Ta4CN (P31m) | GGA-PBEsol | volume 13.3 Å³ per atom